Simulation summary

Formula	System	Functional	Remark	Result
hydroxylated monoclinic HfO2(001) with 7.6 bridging OH/nm²	reaction O-H* + (O)2Hf(NMe2)2* → (O)3Hf(NMe2)* + HNMe2 (later ligand exchange; following O-H* + Hf(NMe2)4 → O-Hf(NMe2)3* + HNMe2 and then O-H* + O-Hf(NMe2)3* → (O)2Hf(NMe2)2* + HNMe2; the grafted Hf is bonded to three O of the surface), 1.06 nm² cell	RPBE//r2SCAN+rVV10	r2SCAN+rVV10 missed its lab check on barriers; may be largely strain	activation energy 0.15 eV; barrier for the back reaction of the adsorbed products 1.25 eV; maximum uphill energy along the full pathway through desorption, from any state to any later one 0.21 eV
reduced-density amorphous InGaZnO4 (ρ = 4.75 g cm⁻³)	In atom (bonded to 5 O; 2.54 Å from the defect) at an O vacancy (charge +2; the missing O was bonded to 2 In and 1 Ga; nearest metals Ga at 1.7 Å, In at 2.5 Å, In at 2.7 Å, Zn at 3.1 Å and In at 3.4 Å)	LAK on r2SCAN geometries	such values missed their lab check, which had only other elements; a learned potential made the glass	¹¹⁵In nuclear quadrupole coupling constant (C_Q) 395 MHz
Ruddlesden-Popper Sr5Ti4O13	(001) film at -3% biaxial strain, space group Ccce, the ideal Ruddlesden-Popper cell's axes a ≤ b	r2SCAN+rVV10	this method missed its lab check; r2SCAN+rVV10 missed a lab check of how strain shifts anatase's soft mode	polar soft-mode frequency ωSM along a 148 cm^-1; soft-mode frequency (E ∥ b) 148 cm^-1; soft-mode frequency along the c axis 102 cm^-1; ratio of the soft-mode dielectric strength to the ionic permittivity along a 0.10; soft-mode fraction of the ionic dielectric tensor component ε_ion,bb 0.10; soft-mode share of the c-axis lattice permittivity 0.27
the gas-phase ion-pair formation e⁻ + SiMeCl → SiMe⁺ + Cl⁻ + e⁻	-	r2SCAN-D4//ωB97X-D3(BJ)	not checked against measurements	0 K thermochemical threshold energy 8.11 eV
α-cristobalite SiO2(101) with 4.9 Si-CH3 per nm²	etch step (*O)3Si(CH3) + HCl(g) → (*O)3SiCl + CH4(g) (HCl replacing CH3), 1.63 nm² cell	HSE06-D3(BJ)//r2SCAN+rVV10 with a ωB97M-V cluster correction	not checked against measurements	initial-state adsorption energy Ead (negative for binding) -0.30 eV; reaction energy ΔEr (free reactants → free products) -1.07 eV; E(adsorbed products) − E(separated reactants) -1.16 eV; desorption energy E_des of the volatile product 0.09 eV
intermediate in the aqueous cleavage of the Si-O bond of Si(CH3)3-OSiH3 (a cluster model of a low-k organosilicate) by H2O2 (keeping its O-O bond)	3 further explicit waters, etchant at 1 mol/L, associative path; at this point: adduct	B3LYP-D4/C-PCM	-	length of the Si–O bond to the leaving group 1.872 angstrom
elementary step Ta(CH3)(NH)Cl2* → Ta(CH3)NCl2* + H* on the N-terminated (10-11) surface of ε-phase TaN	-	harmonic transition-state theory on RPBE//rev-vdW-DF2	the barrier may be far too high, as the path may not begin at the reactant's lowest pose	lg(k_fwd/s⁻¹) at 200 °C 1.6; lg(k_fwd/s⁻¹) at 300 °C 3.8; lg(k_fwd/s⁻¹) at 400 °C 5.4; log10 of the reverse rate constant in s⁻¹ at 300 °C, per site at unit coverages -3.0
O-site vacancy in 1:5 In:Zn amorphous oxide (cation atomic ratio)	150-atom sample no. 4	HSE06	a learned potential made the glass; not checked against measurements; the RPA puts such levels lower in energy; corrected for the glass's own relaxation	energy separation EC − ET for the +2/0 transition between the lowest-energy sites of the two charge states -0.51 eV